First-principles data

Q: What does PBEsol give for Se at the coincidence interface of Cu(111) with Ru(0001) (one solute atom per 0.72 nm², matched at 13:12 surface cells, rotated by 16.1°, Ru strained by -2.7% and -2.7%) (remark: the same calculation in r2SCAN missed its lab check; an idealized interface, with no sites tried inside the Ru; the conductor would break within itself first)?
A: The Rice-Wang change in the work of separation per solute atom (negative if embrittling) (solute on the Cu fracture surface) is -1.59 eV.

Q: What does PBEsol at r²SCAN's lattice give for a Si-on-Hf substitution paired with a missing Hf atom in ordered Hf0.5Zr0.5O2 (space group Pc) (polar orthorhombic phase, Hf and Zr in alternate (001) planes, charge -4, C1 symmetry, local vibrational mode: the highest of 3, mainly a stretch of O-Si) (remark: its lab check passed, but had no case like this)?
A: The harmonic wavenumber is 1016 cm-1.

Q: What does optB88-vdW//rev-vdW-DF2 give for the bond-breaking step MoO2I2* → MoOI2* + O* on zinc-precovered molybdenum (110), 14.3 Zn nm⁻² (periodic surface cell of 1.12 square nanometres) (remark: the same calculation in rev-vdW-DF2 missed its lab check on clean surfaces' barriers; DFT didn't follow the whole path)?
A: The energy of the transition state relative to the gas-phase reactant is -0.54 eV and the energy of the transition state less that on the clean surface, both relative to the gas is 5.21 eV.

Task: estimate the r²SCAN result for an O atom (bonded to 2 In and 2 Zn; 3.09 Å from the defect) at interstitial H (charge -1; as H on metal; nearest metals Zn at 1.6 Å, Zn at 1.7 Å, In at 2.9 Å, In at 2.9 Å and Zn at 3.0 Å) in amorphous oxide with a metal composition of In:Ga:Zn = 1:1:4 (remark: such values missed their lab check; a learned potential made the glass; usually not the lowest form at this charge).
Answer: quadrupole coupling C_Q of ¹⁷O -2.49 MHz and field-gradient asymmetry η 0.82